MS1 run on Ga5AlP4Sb2 (space group No. 156) finished: atomic volume = 23 Å³/atom
HSE06+D3 run on Bi4Te4SeS (space group No. 10), under uniaxial strain of -1.5% in the [010] direction finished: atomic volume = 32 Å³/atom